Simulation summary

1. Sc8CP3Te4 in R-3m: DFT-r2SCAN interband part of Im ε(ω) at a photon energy of 0.5 eV 6.2, interband part of Im ε(ω) at a photon energy of 0.75 eV 2.6, interband part of Im ε(ω) at a photon energy of 1 eV 4.3, interband part of Im ε(ω) at a photon energy of 1.25 eV 6.2, interband part of Im ε(ω) at a photon energy of 1.5 eV 7.6, interband part of Im ε(ω) at a photon energy of 2 eV 8.8
2. YNi4Ge2 in P4_2/mnm: DFT-r2SCAN interband part of Im ε(ω) at a photon energy of 0.5 eV 77, interband part of Im ε(ω) at a photon energy of 0.75 eV 60, interband part of Im ε(ω) at a photon energy of 1 eV 38, interband part of Im ε(ω) at a photon energy of 1.25 eV 33, interband part of Im ε(ω) at a photon energy of 1.5 eV 23, interband part of Im ε(ω) at a photon energy of 2 eV 18
3. ZrNiPtIn in F-43m: DFT-r2SCAN interband part of Im ε(ω) at a photon energy of 0.5 eV 61, interband part of Im ε(ω) at a photon energy of 0.75 eV 48, interband part of Im ε(ω) at a photon energy of 1 eV 22, interband part of Im ε(ω) at a photon energy of 1.25 eV 12, interband part of Im ε(ω) at a photon energy of 1.5 eV 10, interband part of Im ε(ω) at a photon energy of 2 eV 15
4. LaRhGa4 in Pmma: DFT-r2SCAN interband part of Im ε(ω) at a photon energy of 0.5 eV 18, interband part of Im ε(ω) at a photon energy of 0.75 eV 22, interband part of Im ε(ω) at a photon energy of 1 eV 32, interband part of Im ε(ω) at a photon energy of 1.25 eV 39, interband part of Im ε(ω) at a photon energy of 1.5 eV 39, interband part of Im ε(ω) at a photon energy of 2 eV 35